First-principles data

Formula & Space group & System & Method & Remark & γ$_{surf}$ [J m-2] \\
\hline
orthorhombic HZO & Pmmn & (100) surface, 7.1 Å thick layer & SevenNet-l3i5 (machine-learned potential) & - & 0.89 \\
rhombohedral InAlPAs & R3m & (11-20) surface, 8.2 Å thick layer & revPBE & doubtful: it includes the strain energy of another functional's geometry & 0.44 \\
orthorhombic InGa$_2$As$_3$ & Imm2 & (100) surface, 8.2 Å thick layer & r2SCAN+D3(BJ)-ATM & - & 0.74 \\
rutile-type ruthenium oxide & - & (001) surface, 7.7 Å thick layer & PBE+D2 & doubtful: it includes the strain energy of another functional's geometry & 2.23 \\
Co2GeSi & P21 & (100) surface, 8.9 Å film & CHGNet 0.3.0 (machine-learned potential) & - & 0.74 \\
chalcopyrite zinc tin arsenide & - & (110) surface, 6.2 Å thick layer & optB88-vdW & - & 0.70 \\
orthorhombic TaMoCo$_2$ & Pmmm & (110) surface, 4.3 Å thick layer & SevenNet-0 (machine-learned potential) & - & 1.79 \\
trigonal Ga$_2$NAs & P3m1 & (11-20) surface, 7.3 Å thick layer & DFT (PBE) & - & 0.03 \\